Computed values

crystal; space group; method; result
Ba₆Mn₅O₁₆; Cmce; r2SCAN+U shifted to the HSE06 gap; "refractive index in the long-wavelength limit 2.17; ε_∞ 4.70; n(589 nm) 2.25; long-wavelength Δn 0.086; birefringence Δn at 589 nm 0.097; V_d 19"
Sr₅Zn₆; Cmmm; r2SCAN meta-GGA; bulk modulus 28 GPa
NH₄AgWS₄; I4̄; r2SCAN+rVV10; "band gap pressure coefficient -10.1 meV/GPa; calculated V(dE_g/dV) 0.20 eV; calculated dE_g^dir/d ln V 0.25 eV; bulk modulus 20.0 GPa"
Mn₂Ni₅Al; Fmmm; r2SCAN meta-GGA; "average QTAIM atomic volume of Mn 10.7 Å³; average QTAIM atomic volume of Ni 12.9 Å³; average QTAIM atomic volume of Al 5.9 Å³"
Mg₂Rh; I4/mmm; r2SCAN meta-GGA; NN Mg–Rh separation 2.67 Å
Sc₂Zn; Pnma; r2SCAN meta-GGA; "reflectivity at 450 nm 51 %; reflectivity at 550 nm 49 %; reflectivity at 633 nm 53 %; reflectivity at 650 nm 55 %"
SrPt2SnSb; P21/m; r2SCAN meta-GGA; "free-carrier plasma energy without interband screening 4.09 eV; minimum unscreened plasma energy over polarizations 2.39 eV; lowest plasmon energy 12.12 eV; localized surface plasmon resonance quality factor −ε_1/ε_2 at 633 nm 0.53; percentage of solar radiation absorbed by an opaque slab 40 %; visible light transmittance of a 10 nm film 35 %"
Sc₅Rh₄Zn; P4/mmm; r2SCAN meta-GGA; "ε_2^inter(0.5 eV) 70; ε_2^inter(0.75 eV) 56; ε_2^inter(1 eV) 39; ε_2^inter(1.25 eV) 26; ε_2^inter(1.5 eV) 18; ε_2^inter(2 eV) 10"
Sc₆CO₂N₂; C2/m; r2SCAN meta-GGA; "free-carrier plasma frequency 3.39 eV; v_F,rms 4.51 ×10⁵ m/s; product of resistivity and mean free path 19.7 ×10⁻¹⁶ Ω m²; lowest free-carrier plasma energy 2.79 eV; maximum Drude plasma frequency 3.76 eV; best-axis ρλ 15.8 ×10⁻¹⁶ Ω m²"
BaRh₄Si₄; I4/m; r2SCAN meta-GGA; "elastic constant C11 190 GPa; elastic constant C12 106 GPa; elastic constant C13 124 GPa; elastic constant C33 201 GPa; elastic constant C44 61.3 GPa; elastic constant C66 67.0 GPa"
Ca₂Ir₂Ge₂C; C2/m; r2SCAN meta-GGA; "free-carrier plasma frequency 3.43 eV; v_F,rms 4.44 ×10⁵ m/s; product of resistivity and mean free path 20.3 ×10⁻¹⁶ Ω m²; lowest free-carrier plasma energy 2.03 eV; maximum Drude plasma frequency 4.33 eV; best-axis ρλ 13.1 ×10⁻¹⁶ Ω m²"
LaZn₃As₃; R3̄; r2SCAN meta-GGA; "electron density-of-states effective mass 2.5 mₑ; N_c at 300 K 9.6e+19 cm⁻³; energy difference between the first and second conduction bands 0.22 eV; valence-band hole effective mass 0.44 mₑ; valence-band density-of-states effective mass 0.80 mₑ; valence band effective density of states N_v at 300 K 1.8e+19 cm⁻³"
La₄Pt₉Al₂₄; P1̄; r2SCAN meta-GGA; "La-5d N(E_F) per eV per La atom 0.40; La-4f N(E_F) per eV per La atom 0.050; Pt-5d N(E_F) per eV per Pt atom 0.088; Al-3p N(E_F) per eV per Al atom 0.15"
Y₅MgAu₆; Immm; r2SCAN meta-GGA; Fermi-level density of states g(E_F) in the presence of SOC 0.57 per eV per atom
Sc3Co2IrSn3; P-62m; r2SCAN meta-GGA; "free-carrier plasma frequency 2.06 eV; v_F,rms 2.67 ×10⁵ m/s; product of resistivity and mean free path 33.1 ×10⁻¹⁶ Ω m²; lowest free-carrier plasma energy 1.39 eV; maximum Drude plasma frequency 2.99 eV; best-axis ρλ 17.7 ×10⁻¹⁶ Ω m²"
C24H28LiN8S4Sm; I-4; r2SCAN+rVV10; "electron density-of-states effective mass 7.7 mₑ; N_c at 300 K 5.3e+20 cm⁻³; energy difference between the first and second conduction bands 0.22 eV; valence-band hole effective mass 6.3 mₑ; valence-band density-of-states effective mass 7.8 mₑ; valence band effective density of states N_v at 300 K 5.5e+20 cm⁻³"